Simulation summary

Formula & Space group & System & Theory & Remark & Result & experiment \\
\hline
Cr$_3$TaO$_8$ & No. 7 & - & PBE+U & - & magnetization M 0.58 μB/atom & - \\
FeCoPd & Imm2 & - & revTPSS & doubtful: it includes the strain energy of another functional's geometry & formation energy 0.05 eV atom⁻¹ & - \\
GaAlO3 & R-3 & +1.6% biaxial strain in the (0001) plane & GGA-PBE & - & cell volume per atom 9.6 Å³/atom & - \\
SiTi & I-4m2 & on the lattice of SiSn & GGA-PBE & - & nearest-neighbor distance averaged over all atoms 2.784 Å; avg. NN distance at the Ti site (6 neighbors) 2.877 Å & - \\
Bi$_2$Rb & No. 227 & - & r²SCAN & - & calculated density 7.453 g/cm^3; nearest-neighbor distance averaged over all atoms 3.606 Å; length of lattice vector a 9.645 Å; avg. NN distance at the Rb site (16 neighbors) 4.043 Å & a = 9.601 Å (C15 Cu2Mg type) \\
Bi$_2$Sn$_6$AuNi & No. 5 & -0.75% biaxial strain parallel to (010) & GGA-PBE & - & electronic density of states near the Fermi level (within about 0.2 eV) 0.456 states/eV per atom & - \\
B$_2$NP & No. 160 & +1.5% (0001) biaxial strain, out-of-plane dimension fixed & GGA-PBE & - & strain energy per atom 6.123 meV per atom; average in-plane stress (tensile positive) 7.349 GPa & - \\
Al$_{12}$MoTaTi$_2$ & No. 123 & under +4.5% shear between [110] and [001] & r²SCAN & - & electronic density of states near the Fermi level (within about 0.4 eV) 0.286 states/eV per atom; strain energy per atom 11.13 meV per atom; shear stress τ 5.117 GPa & - \\
Al$_4$HgNiMn$_2$ & No. 47 & cell parameters taken from Mn$_2$NiZnAl$_4$ & r²SCAN & - & magnetization M 0.66 μB/atom & - \\
Sn$_5$Si$_9$ & No. 160 & - & PET-OMAD-S (machine-learned potential) & - & cell volume per atom 24.8 Å³/atom & - \\
RuSi$_2$ & No. 225 & - & r²SCAN & - & electronic density of states near the Fermi level (within about 0.2 eV) 0.692 states/eV per atom; average electron speed at the Fermi level 6.017 10⁵ m/s & - \\
InSe & - & freestanding sheet & r²SCAN & - & E$_{vac}$ − E$_{VBM}$ 5.66 eV & - \\
PbTh & No. 166 & - & r²SCAN & - & formation energy -0.28 eV atom⁻¹ & - \\
MnCdAsCl & No. 187 & - & LDA & doubtful: it includes the strain energy of another functional's geometry & formation energy -0.17 eV atom⁻¹ & - \\
lonsdaleite Ge & - & - & GGA-PBEsol & - & elastic stiffness c44 38.53 GPa & - \\
FeMnSSe & - & freestanding sheet & WC & doubtful & magnetization M 0.28 μB/atom & - \\
TaNbC2 & P-6 & - & r²SCAN & - & length of lattice vector a 5.305 Å; c-axis lattice parameter 6.002 Å; calculated density 10.14 g/cm^3; nearest-neighbor distance averaged over all atoms 2.168 Å; shortest Ta nearest-neighbour distance 2.190 Å; largest Ta–ligand distance in the first coordination shell 2.212 Å & - \\
GaInSeTe & No. 160 & +1.2% biaxial strain parallel to (0001) & PBE+D3(BJ) & - & wavenumber of the lowest-lying optical phonon at the Brillouin zone centre (negative if imaginary) 40.52 cm^-1 & - \\
InSi$_2$VO$_8$ & No. 119 & - & SevenNet-l3i5 (machine-learned potential) & - & cell volume per atom 10.5 Å³/atom & - \\
SnZrSr$_2$O$_6$ & No. 25 & - & rigid-ion Morse (force field) & doubtful & G$_{VRH}$ 97.43 GPa; VRH Young's modulus 245.0 GPa; Hill-averaged Poisson ratio 0.258; aggregate compressional wave velocity V$_P$ 7.217 km s⁻¹; polycrystalline transverse sound velocity 4.125 km s⁻¹; Θ$_D$ (elastic) 566.8 K & - \\
Sn$_3$ZnO$_4$ & No. 99 & external pressure of 3 GPa & HSE06@PBE & - & calculated VBM–CBM gap 0.92 eV & - \\
V$_3$In$_3$N$_8$ & No. 6 & - & LDA & doubtful & hole conductivity effective mass (directional harmonic mean) 1.595 m_e & - \\
Al$_2$BN$_3$ & - & freestanding sheet & r²SCAN & without LO-TO splitting & maximum zone-center phonon frequency (no LO-TO splitting) 1140 cm^-1 & - \\
β-Si3N4 & P63/m & -3% uniaxial strain along [1-100] & r²SCAN & - & electron band mass 0.49 m_e & Si3N4 (amorphous): electron mass = 0.5 m_e (film, approximate value) \\
ZnSn$_4$S$_5$ & No. 139 & - & MACE-MPA-0 (machine-learned potential) & - & wavenumber of the lowest-lying optical phonon at the Brillouin zone centre (negative if imaginary) -126.2 cm^-1 & - \\
LaScTe3 & P3m1 & on the lattice of LaAlTe3 & GW (G0W0 from PBE) & - & calculated minimum direct energy gap 2.012 eV & - \\
SnS2 & - & sheet & r²SCAN & - & E$_{vac}$ − E$_{CBM}$ 5.15 eV & - \\
Pd$_3$MnCs$_4$F$_{12}$ & No. 166 & - & PBE+U & - & magnetization M 0.15 μB/atom & - \\
NbBiCa$_2$O$_6$ & No. 38 & - & r²SCAN & - & electron band mass 0.82 m_e & - \\
InMn$_3$O$_6$ & No. 146 & - & LDA & not the ground state & electronic density of states near the Fermi level (within about 0.2 eV) 0.313 states/eV per atom; spin polarisation of the electronic states near the Fermi level 99.69 %; maximum spin magnetic moment on a single atom 4.073 Bohr magnetons & - \\
Sc$_5$InN$_6$ & No. 8 & - & PET-MAD-S 1.6 (machine-learned potential) & - & wavenumber of the lowest-lying optical phonon at the Brillouin zone centre (negative if imaginary) 131.7 cm^-1 & - \\
TiMgO$_3$ & No. 99 & - & r²SCAN & doubtful & hole conductivity effective mass (directional harmonic mean) 1.391 m_e & - \\